Simulation summary

cubic BiCu3Co4O12 (Im-3) | DFT-r2SCAN | density 7.59 g/cm³ | cohesive energy 4.40 eV/atom
orthorhombic BaCo5Sb3 (Cmcm), non-spin-polarized | DFT-r2SCAN | volume 18 Å³ per atom
LuHf2TaO8 (C2) | DFT-r2SCAN | formation energy -3.6 eV per atom
CuNbBr6 (P1) | r2SCAN+D4 | calculated least direct gap 1.43 eV
Cs2MnCl5 (P4/mmm), transition: Néel | r2SCAN+U+rVV10 fit to orders, mean field | mean-field Néel temperature by the fit to orders 181 K
hexagonal SrLaNi2As2 (P6_3/mmc) | DFT-r2SCAN | net magnetic moment 0.0 μB per atom
tolbachite (copper(II) chloride) | DFT-r2SCAN | calculated least direct gap 1.26 eV
NaMo2O4 (P21/m) | r2SCAN+rVV10 | shear modulus 52 GPa